InGaZnO₄, O recoil, layered, Ga/Zn-ordered structure, axes b < a < c, bonded to 3 In and 1 Zn, 182-atom cell at 0 K, kicked along [-0.74 1 -0.52], 51° from pointing at a bonded neighbour, on a line that passes 0.7 Å from the Ga atom 3.8 Å ahead, one trajectory after a recoil of 17.2 eV by r2SCAN molecular dynamics (remark: may be off, as a trajectory didn't conserve energy well) => t(E_pot,max) 130.5 fs, distance of the primary knock-on atom (PKA) from its initial position when the potential energy is highest 2.52 angstrom, Ga–Ga distance of closest approach in the simulation cell 2.77 angstrom, minimum Ga–In distance reached in the cell 3.05 angstrom, minimum Ga–O distance reached in the cell 1.49 angstrom, minimum Ga–Zn distance reached in the cell 2.89 angstrom
Si₂N₂O, O recoil, sinoite structure, axes c < b < a, bonded to 2 Si, 200-atom cell at 0 K, kicked along [-0.18 0.26 1], 61° from pointing at a bonded neighbour, on a line that passes 1.3 Å from the N atom 2.5 Å ahead, one trajectory after a recoil of 18.8 eV by r2SCAN molecular dynamics => t(E_pot,max) 41.6 fs, distance of the primary knock-on atom (PKA) from its initial position when the potential energy is highest 3.26 angstrom, N–N distance of closest approach in the simulation cell 2.44 angstrom, minimum N–O distance reached in the cell 1.87 angstrom, minimum N–Si distance reached in the cell 1.52 angstrom, O–O distance of closest approach in the simulation cell 1.86 angstrom